{"formula": "H/Si(100)-(2×1) (1 ML, one H per dimer atom)", "case": "surface Si atom (bonded to 3 Si, and to C of the adsorbate; 0.1 Å below the adsorbate-free surface's top heavy atom) beside reacted CF2 (turned into CHF2 (with H from the slab, on Si)), adsorbate coverage of 0.85 per nm²", "xc": "r2SCAN+rVV10", "remark": "other products may be lower", "smallest bonded Si–Si distance [Å]": 2.35, "longest Si–Si bond length [Å]": 2.40, "d(Si–C_ads) [Å]": 1.93}
{"formula": "bare C54-TiSi2(001)", "case": "surface Si atom (bonded to 2 Si and 3 Ti, and to O and C of the adsorbate; level with the adsorbate-free surface's top heavy atom) beside intact adsorbed CoCp(CO)2, coverage 0.64 per nm²", "xc": "r2SCAN+rVV10", "remark": "the thin slab distorts; the surface is metastable, as it has a lower form; at best metastable, as a reacted form is lower; a bond of the surface opens", "smallest bonded Si–Si distance [Å]": 2.45, "longest Si–Si bond length [Å]": 2.57, "shortest Si–Ti bond length [Å]": 2.61, "Si-Ti bond length (max) [Å]": 2.66, "d(Si–O_ads) [Å]": 1.78, "d(Si–C_ads) [Å]": 2.07}
{"formula": "hydrogen-passivated Si0.5Ge0.5(100)-2×1 surface (one H on each dimer atom)", "case": "surface Si atom (bonded to 2 Si and Ge, and to F of the adsorbate; 2.9 Å below the adsorbate-free surface's top heavy atom) beside reacted ClF3 (split into Cl (on Si) and 3 × F (on Si)), adsorbate coverage of 0.82 per nm²", "xc": "r2SCAN+rVV10", "remark": "one random arrangement of the alloy; other products may be lower", "smallest bonded Si–Si distance [Å]": 2.32, "longest Si–Si bond length [Å]": 2.35, "interatomic distance between bonded Si and Ge atoms [Å]": 2.34, "d(Si–F_ads) [Å]": 1.65}